Calculated properties

| Compound | Space group | Case | Method | Remark | Result |
|---|---|---|---|---|---|
| hexagonal molybdenum monocarbide | P-6m2, hexagonal | Rh_C center | DFT-r2SCAN | - | Rh Bader charge -0.56 e; atomic magnetic moment of rhodium 0 Bohr magnetons; Ω_rel 13.9 Å^3; closest Rh-Mo contact 2.29 Å; closest Rh-C contact 2.40 Å |
| amorphous In-Ga-Zn oxide (In:Ga:Zn = 3:1:1) | - | O atom (bonded to 1 In and 3 Ga; 3.55 Å from the defect) at an O vacancy holding two H (charge +2; as one H on metal and a hydroxyl; the missing O was bonded to 2 In and 1 Ga; nearest metals Ga at 1.7 Å, In at 2.3 Å, In at 2.9 Å, In at 3.3 Å and Zn at 3.4 Å) | HSE06 on r²SCAN geometries | such values missed their lab check; a learned potential made the glass; includes a lasting rearrangement of the glass | oxygen-17 quadrupolar coupling C_Q -2.84 MHz |